DFT results

When N_O in Sc₂Ti₂Sn₂O (space group I4/mmm) (1 in 5) is calculated with HISS (remark: doubtful: the cells may differ in a second way, such as a distortion that only some of them made, so their differences needn't come from the stated change), the electronic density of states near the Fermi level (within about 0.4 eV) is 0.453 states/eV per atom.
We ran r²SCAN+SOC on Ga_In in HfRuRhIn (space group F4̄3m) (1 in 8) and found that its electronic density of states near the Fermi level (within about 0.4 eV) is 0.172 states/eV per atom.
When a neutral Sc vacancy (14-fold site) in Sc3Pd4Ag (space group R-3m) (32-atom cell) is calculated with r²SCAN+SOC, the electronic density of states near the Fermi level (within about 0.4 eV) is 0.539 states/eV per atom.
We ran rMS-RPBEl on Nb₂MoRu (space group Fm3̄m) and found that its electronic density of states near the Fermi level (within about 0.4 eV) is 0.475 states/eV per atom.
We ran DFT-PBEsol on Zr₄CoNi₃Bi₄ (space group P4̄3m) and found that its electronic density of states near the Fermi level (within about 0.4 eV) is 0.635 states/eV per atom, its Hill-averaged shear modulus G_H is 55.72 GPa, its Hill-averaged Young's modulus is 144.9 GPa, its highest Gamma-point phonon wavenumber of the calculated cell is 204.9 cm⁻¹, its ν_H is 0.300 and its aggregate compressional wave velocity V_P is 4.394 km s⁻¹.
When Arᵢ⁰ in Y₂Pd₅Si₂ (space group P4/mmm) (36-atom cell) is calculated with DFT-r2SCAN, the electronic density of states near the Fermi level (within about 0.4 eV) is 0.311 states/eV per atom.
We ran DFT-HSE06 on Li_Ga (site 2 of 3) in MnGa₆ (space group Cmcm) (1 in 24) (remark: doubtful: the run may have ended in a false, metastable or unconverged electronic or spin state) and found that its electronic density of states near the Fermi level (within about 0.4 eV) is 0.338 states/eV per atom, its spin polarization near the Fermi level is -9.80 %, its net spin magnetic moment per cell is 12.69 μ_B and its maximum local spin moment is 3.707 μ_B.
We ran DFT-PBEsol on a neutral Ag vacancy in Co2AgAl4 (space group R-3m) (28-atom cell) and found that its electronic density of states near the Fermi level (within about 0.4 eV) is 0.609 states/eV per atom, its spin polarization near the Fermi level is -20.10 %, its net spin magnetic moment per cell is 4.499 μ_B and its maximum local spin moment is 0.617 μ_B.